Simulation summary

Q: What does r2SCAN + spin-orbit coupling give for Li2UZrO6 (R3)?
A: The SOC-corrected r2SCAN band gap is 2.08 eV.

Task: estimate the r2SCAN + spin-orbit coupling result for AgAsS3 (Pnma).
Answer: SOC-corrected r2SCAN band gap 1.37 eV

Task: estimate the r2SCAN + spin-orbit coupling result for KCuCl4 (P21/c).
Answer: SOC-corrected r2SCAN band gap 1.01 eV

Q: What does r2SCAN + spin-orbit coupling give for low-pressure magnesium boron nitride?
A: The SOC-corrected r2SCAN band gap is 1.82 eV.

Task: estimate the r2SCAN + spin-orbit coupling result for CsLiSeCl6 (P312).
Answer: SOC-corrected r2SCAN band gap 3.15 eV

Task: estimate the r2SCAN + spin-orbit coupling result for Rb2Ag3Cl5 (C2/m).
Answer: SOC-corrected r2SCAN band gap 2.39 eV

Task: estimate the r2SCAN + spin-orbit coupling result for edgarbaileyite (Hg6Si2O7).
Answer: SOC-corrected r2SCAN band gap 1.84 eV

Task: estimate the r2SCAN + spin-orbit coupling result for ordered Hf0.875Zr0.125O2 (P-1).
Answer: SOC-corrected r2SCAN band gap 4.49 eV

Q: What does r2SCAN + spin-orbit coupling give for KCuGa2Cl8 (P-3)?
A: The SOC-corrected r2SCAN band gap is 2.11 eV.

Q: What does r2SCAN + spin-orbit coupling give for C2H12N2O16S3U2 (P1)?
A: The SOC-corrected r2SCAN band gap is 2.23 eV.

Q: What does r2SCAN + spin-orbit coupling give for LaC2AtO6 (C2/c)?
A: The SOC-corrected r2SCAN band gap is 2.55 eV.

Task: estimate the r2SCAN + spin-orbit coupling result for C24H24N10O8Zn (P-1).
Answer: SOC-corrected r2SCAN band gap 2.41 eV